With the study of doping limits (r2SCAN+rVV10, against HSE06's band edges), we obtain for Bi1 Cl2 O2 Tb1 (P4mm) a depth of the n-type pinning level below the bottom of the conduction band of 0.37 eV and a p-type doping limit relative to the valence band maximum of 0.66 eV.

With the study of doping limits (r2SCAN, against HSE06's band edges), we obtain for Ba2CdSe3 (Pnma) a depth of the n-type pinning level below the bottom of the conduction band of 0.21 eV and a p-type doping limit relative to the valence band maximum of -0.15 eV.